We ran PBEsol ΔSCF on r2SCAN+rVV10 geometries on a surface Zn atom (bonded to 3 O; 1.4 Å below the adsorbate-free surface's top heavy atom) beside reacted H2O (split into OH (on Ga and In) and H (on O)) on bare, unpassivated amorphous InGaZnO4 (surface concentration Γ = 0.86 nm⁻²) (remark: its lab check passed, but had no case like this; one small patch, and a learned potential made the glass; its calibration, in a metal, may not carry over; other products may be lower) and found that its Zn 2p3/2 binding energy (referenced to the vacuum level of the adsorbate-free surface, calibrated to one measured line) is 1028.05 eV.
When the gas-phase dissociative electron attachment e⁻ + acac → CH3CCHC(O)CH3 + O⁻ (parent molecule: the neutral radical of the acetylacetonato ligand) is calculated with PBE0-D3(BJ)//ωB97X-D3(BJ) (remark: not checked against measurements), the thermodynamic threshold (T = 0 K) is 4.06 eV.
When the gas-phase dissociative electron attachment e⁻ + Ru(allyl)(CO)3 → Ru(CO)3 + allyl⁻ is calculated with ωB97M-V//ωB97X-D3(BJ) (remark: not checked against measurements), the thermodynamic threshold (T = 0 K) is 2.21 eV.
We ran r2SCAN-D4//ωB97X-D3(BJ) on gaseous ZnPh2 (name: diphenylzinc) (remark: not checked against measurements; the ion is at best metastable) and found that its adiabatic electron affinity (AEA) is 0.08 eV and its negative-ion vertical detachment energy is 1.06 eV.
When Sn-doped t-HfO2 (P42/nmc) with 3.12% cation substitution and 3.12% of O sites vacant, the vacancies left uncompensated (σ = 0, single SQS configuration, Hf31SnO62) is calculated with r2SCAN+rVV10, the mean Bader net atomic charge on tin is 0.43 e, the mean Bader net atomic charge on hafnium is 2.73 e and the mean Bader net atomic charge on oxygen is -1.37 e.
When gaseous Al(CH3)2Cl (10 Pa in a N2 background of 100 Pa) is calculated with CCSD(T)//PBE0-D3(BJ) (remark: not checked against measurements), the equilibrium monomer fraction at 100 °C (log10, fraction of formula units) is -1.9, the equilibrium monomer fraction at 200 °C (log10, fraction of formula units) is -0.2, the equilibrium monomer fraction at 300 °C (log10, fraction of formula units) is 0.0 and the equilibrium monomer fraction at 400 °C (log10, fraction of formula units) is 0.0.
We ran transition-state theory on r2SCAN+rVV10 on the reaction Al-O + NH3 → Al-NH2 + H-O of one molecule with one Al-O bond in non-crystalline Zr2Al2O7 (for cleavage of one typical Al–O bond of length 1.78 Å, Al center bound to 5 O, departing O bound to 2 Al and 1 Zr, angles at O of 95° and 136° to the bond) (remark: not checked against measurements; a learned potential made the glass; other bonds change too; may be several orders of magnitude too high; the search is unsure in glasses with a metal; the attacked bond doesn't fully break; includes a lasting rearrangement of the glass; no tunnelling or back reaction) and found that its decadic logarithm of the rate in s⁻¹, normalised per bond, with the dissolved molecules in equilibrium with 1 bar of gas at 25 °C is -40.5.
We ran r2SCAN-D4//ωB97X-D3(BJ) on gas-phase negative ion formation via e⁻ + GeBrI → GeBr⁻ + I (remark: not checked against measurements) and found that its thermodynamic threshold (T = 0 K) is 1.33 eV.
When the reaction N2* → 2 N* on Si-terminated hexagonal MoSi2(10-11) is calculated with harmonic transition-state theory on RPBE//rev-vdW-DF2 (remark: the surface itself rearranges; the reactant is unbound in this method, so this means little), the base-10 logarithm of the forward reaction rate constant in s⁻¹ at 200 °C is 2.8, the base-10 logarithm of the forward reaction rate constant in s⁻¹ at 300 °C is 4.4 and the base-10 logarithm of the forward reaction rate constant in s⁻¹ at 400 °C is 5.6.
When polar orthorhombic ZrO2 (space group 29) with a cation-site Ce fraction of 6.25% (ε = -3% (biaxial), (111) film, Zr30Ce2O64 SQS supercell, uniform P reversal, spacer and polar layers trading places) is calculated with r2SCAN (remark: not checked against measurements), the switching barrier E_b is 7.8 meV per formula unit, the E_reversed − E_initial (dopants fixed in place) is 0.0 meV per formula unit and the spontaneous polarisation along c, taken as half the switched charge is 52.3 μC cm⁻².
When MoO(C6H6) adsorbed on Mo(110) is calculated with rev-vdW-DF2, the shortest adsorbate-surface Mo-Mo bond length is 2.43 Å, the d_min(C–Mo), adsorbate C to surface Mo is 2.17 Å, the d_min(O–Mo), adsorbate O to surface Mo is 2.10 Å, the intra-adsorbate Mo–C bond length is 2.40 Å, the maximum C–C bond distance in the adsorbate is 1.48 Å and the intra-adsorbate Mo–H bond length is 2.03 Å.
When the aqueous reaction SiH2F(SiH3) + H2O → HF + SiH2(OH)(SiH3) (undissociated molecules at 1 mol/L in pure water, no explicit solvent) is calculated with PBE0-D3(BJ)/SMD//B3LYP-D4 (remark: checked against only a few measurements; the continuum hydrates HF too weakly), the free-energy change ΔG from reactants to products at 25 °C is 30.2 kJ/mol.